Calculations on a lead-on-antimony substitution (site 1 of 2) in Ge2Sb2Te5 (GST225) in Cm, No. 8 (1 in 8) with PET-MAD-S 1.6 (machine-learned potential) yield a ΔE_sub of -0.59 eV.
Calculations on Cd2SSe in R-3m with GGA-PBE yield an electronic density of states near the Fermi level (within about 0.4 eV) of 0.119 states/eV per atom.